First-principles data

When Mg2SeTe(110) (#123) (11.4 Å slab) is calculated with HSE06, the ionization energy is 5.71 eV.
We ran PBEsol on MgAgInSe3(010) (#8) (8.5 Å slab) and found that its ionization energy is 5.74 eV.
We ran r2SCAN on GaBiTe2(10-10) (#166) (5.1 Å slab) and found that its ionization energy is 4.45 eV.
When the (100) surface of Pb5Se2Te3 (Immm) (6.7 Å film) is calculated with r2SCAN (remark: doubtful: the cells may differ in a second way, such as a distortion that only some of them made, so their differences needn't come from the stated change), the ionization energy is 4.72 eV.
When Mg4ZnSe5(100) (#119) (8.3 Å slab) is calculated with r2SCAN, the ionization energy is 6.38 eV.
When Cs4KAu5(110) (#123) (8.8 Å slab) is calculated with WC, the ionization energy is 3.26 eV.
We ran LDA on a sheet of Ga6Te3SeS2 (Cm) (1 layer) (remark: doubtful) and found that its ionization energy is 5.47 eV.
We ran LDA on a two-dimensional (2D) nanosheet of YFBr2 (#194) (1-layer-thick film) and found that its ionization energy is 7.65 eV.